According to HSE06 + spin-orbit coupling, CaP₂ (P2₁/c, no. 14) has a undoped Seebeck coefficient with scattering by density of states (900 K) of 444 μV/K.

According to HSE06 + spin-orbit coupling, AgAuCl4 (C2/c) has a undoped Seebeck coefficient with scattering by density of states (900 K) of -765 μV/K.

According to r2SCAN + spin-orbit coupling, YCuHfS₄ (Imma, no. 74) (remark: The undoped crystal's own electrons and holes change the coefficient by 10 μV/K or more up to 10¹⁹ per cm³ at 600 K and up to 10²⁰ at 900 K, and the second set's often at heavier doping and lower temperature too. Those values, of which some even have their sign reversed, hang on the gap, and on giving electrons and holes the same relaxation time. r2SCAN usually makes a gap too narrow. HSE06 gives these bands a gap of 0.99 eV) has a undoped Seebeck coefficient with scattering by density of states (300 K) of -416 μV/K, a undoped Seebeck coefficient with scattering by density of states (600 K) of -242 μV/K and a undoped Seebeck coefficient with scattering by density of states (900 K) of -177 μV/K.

According to r2SCAN + spin-orbit coupling, Bi₃SbSe₆ (P2₁/m, no. 11) (remark: The undoped crystal's own electrons and holes change the coefficient by 10 μV/K or more up to 10¹⁸ per cm³ at 600 K and up to 10¹⁹ at 900 K, and the second set's often at heavier doping and lower temperature too. Those values, of which some even have their sign reversed, hang on the gap, and on giving electrons and holes the same relaxation time. r2SCAN usually makes a gap too narrow. HSE06 gives these bands a gap of 0.86 eV) has a undoped Seebeck coefficient with scattering by density of states (600 K) of -527 μV/K and a undoped Seebeck coefficient with scattering by density of states (900 K) of -361 μV/K.

According to HSE06 + spin-orbit coupling, BaSrMgP2 (Cmc21) has a undoped Seebeck coefficient with scattering by density of states (900 K) of -724 μV/K.

At the r2SCAN + spin-orbit coupling level, Ga₄As₃P (P4̄3m, no. 215) shows a undoped Seebeck coefficient with scattering by density of states (900 K) of -648 μV/K.

At the HSE06 + spin-orbit coupling level, ZrAs₂ (Pnma, no. 62) shows a undoped Seebeck coefficient with scattering by density of states (300 K) of 1 μV/K, a undoped Seebeck coefficient with scattering by density of states (600 K) of 10 μV/K and a undoped Seebeck coefficient with scattering by density of states (900 K) of 16 μV/K.

According to HSE06 + spin-orbit coupling, AgSnSbS₄ (Imma, no. 74) has a undoped Seebeck coefficient with scattering by density of states (300 K) of -708 μV/K, a undoped Seebeck coefficient with scattering by density of states (600 K) of -355 μV/K and a undoped Seebeck coefficient with scattering by density of states (900 K) of -238 μV/K.